* Ca₂InSbAs in P2₁/m: r2SCAN+rVV10 C44 28.8 GPa, C55 25.2 GPa, C66 26.0 GPa, C15 -3.5 GPa, C25 5.2 GPa, C35 -5.5 GPa